DFT-HSE06 predicts that the (010) surface plane of LaZn2GaAl (Imm2, orthorhombic) (film 10.5 angstroms in thickness) has an electron work function of 3.8 eV.
DFT-r2SCAN predicts that a (110)-oriented slab of Sr4Mg3 (≈9 Å thick, Mg → Zn substitution at the outermost Mg sites) has an electron work function of 2.5 eV.